DFT results

[HSE06 on r²SCAN geometries] amorphous InGaZnO4, In atom (bonded to 5 O; 2.63 Å from the defect) at an O vacancy (charge +2; the missing O was bonded to 1 In, 1 Ga and 2 Zn; nearest metals Zn at 1.9 Å, Ga at 2.4 Å, Zn at 2.5 Å, In at 2.6 Å and Ga at 3.4 Å) (remark: such values missed their lab check, which had only other elements; a learned potential made the glass; includes a lasting rearrangement of the glass): C_Q (e²qQ/h) of ¹¹⁵In = -402 MHz